Simulation summary

DFT-HSE06 gives AgCuHgGeTe4 [I-4] a computed lowest direct bandgap of 0.23 eV.
DFT-r2SCAN gives the (100) surface of FeSi-type ruthenium monosilicide a surface energy of 2.3 J m-2.
DFT-r2SCAN gives Sc3S4 [I4/mmm, tetragonal] an electrical resistivity of a square nanowire 8 nm wide at room temperature (r2SCAN) of 40.4 μΩ·cm.
DFT-r2SCAN gives YCu4Be [P-6m2] a net magnetization of 0.0 μB per atom.
Meep, on r2SCAN+U with the gap of HSE06 predicts that Na3Cu2FeO6 [C2/m, monoclinic] has a polarization extinction ratio (PER) of the wire grid at 248 nm of 10.2 dB and a WGP transmittance at 248 nm of 42 %.
Boltzmann equation in r2SCAN predicts that double perovskite Gd2ZnTiO6 (remark: without scattering by spins) has a κL anisotropy (max/min) at room temperature from the r²SCAN phonon BTE of 1.19, a smallest principal value of the lattice thermal conductivity tensor at room temperature calculated with the r²SCAN functional of 3.26 W m⁻¹ K⁻¹ and a BTE-calculated mean phonon thermal conductivity κph at room temperature using the r²SCAN functional of 3.58 W m⁻¹ K⁻¹.
DFT-HSE06 gives Sr4BiAsO [I4mm, tetragonal] a computed bandgap energy of 1.7 eV.
r2SCAN+rVV10 gives the (102) surface of LiCaAs [Pnma, orthorhombic] a surface energy of 1.0 J m-2.
r2SCAN+rVV10 gives Mg2In2Te5 [P-3m1, trigonal] a volume of 32 Å³/atom.
DFT-r2SCAN predicts that Cd2FeSbO6 [P2_1/c, monoclinic] has a density of 7.22 g/cc, an energy above the convex hull of competing phases of 18 meV/atom and a cohesive energy of 4.15 eV per atom.
DFT-r2SCAN gives HfTa3C4 [R-3m, rhombohedral] a shear modulus μ of 227 GPa and a modulus of elasticity of 550 GPa.
DFT-r2SCAN gives VMoAs2 [Pmc2_1, orthorhombic] a volume of 16 Å³/atom.